Simulation summary

1. Ni6Mo2Sb2O17 [P-1]: r2SCAN+U+rVV10 ρ 5.57 g/cm3, energy above the lowest-energy combination of other phases 88 meV per atom
2. NaTl7U2O10 [P1]: r²SCAN ρ 8.93 g/cm3, cohesive energy (E_coh) 4.64 eV atom⁻¹
3. Sr3WO6 [Cc]: r²SCAN ρ 6.29 g/cm3, energy above the lowest-energy combination of other phases -22 meV per atom, cohesive energy (E_coh) 6.03 eV atom⁻¹
4. AgNb3O8 [C2/c, #15]: r²SCAN ρ 5.67 g/cm3, energy above the lowest-energy combination of other phases 0 meV per atom, cohesive energy (E_coh) 6.30 eV atom⁻¹